First-principles data

## freestanding anatase (I41/amd) TiO2 (001) slab with 6 cation layers, 2×2 cell, with 1 × (O replaced by 2 F) on each face per 57 Å² cell
one-shot HSE06 on r²SCAN+rVV10 orbitals and geometries results
remark: not checked against measurements; one-shot gaps come out too wide in this compound; the k-mesh can miss a band edge
average electron affinity (EA) of the top and bottom surfaces: 4.56 eV
calculated Eg (counting any surface states): 3.84 eV

## H-terminated Si(110) (one H per surface Si atom), etch step (*Si)SiF3 + HF(g) + NH3(g) → *SiH + NH3(g) + SiF4(g) (HF breaking the last Si-Si back bond, with NH3 as the proton's relay; once the site has reacted with 2 HF), computational cell spanning 1.25 nm² in the surface plane
HSE06-D3(BJ)//r²SCAN+rVV10 results
remark: its k-points omit Γ, so the gap may be too wide
calculated electronic band gap of the thin slab prior to the step, with surface states included: 2.50 eV
pre-reaction highest occupied energy level of the slab with respect to vacuum: -5.80 eV
slab LUMO energy vs. vacuum before the reaction step: -3.30 eV

## a free-standing (101) film of 2 cation layers cut from tetragonal (P42/nmc) HfO2, indexed on a 3.6 × 3.6 × 5.2 Å cell, with 4 × (O replaced by 2 F) on each face per 45 Å² cell
r²SCAN+rVV10 results
remark: not checked against measurements; the film left that phase as it relaxed, and what it became depends on the search; the phase may yet survive in DFT
avg. cation Bader charge, cation layer no. 1 from surface, avg. of both faces: 2.74 e

## isolated Be⁰–Nb⁰ atom pair, lowest-lying state found, rV(r)/(Z_1Z_2) in atomic units
scalar-relativistic r²SCAN results
remark: not checked against measurements
Coulomb screening factor for atoms 0.35 Å apart: 0.149
Coulomb screening factor for atoms 0.4 Å apart: 0.121
Coulomb screening factor for atoms 0.45 Å apart: 0.0987
Coulomb screening factor for atoms 0.5 Å apart: 0.0811
Coulomb screening factor for atoms 0.6 Å apart: 0.0566
Coulomb screening factor for atoms 0.7 Å apart: 0.0405